bilayer of GaSe-type Ga2SSe (Se-Ga-Ga-S from the bottom) on GaSe in AbbA AbbA stacking, stacking notation starts at the bottom, capitals mark anions, common in-plane lattice imposed on the layers
functional: HSE06-D3(BJ) on r2SCAN+rVV10 geometries
remark: not checked against measurements; sensitive to the layer spacing, which this method didn't relax
energy relative to AbbA BccB stacking: 101.69 meV per unit cell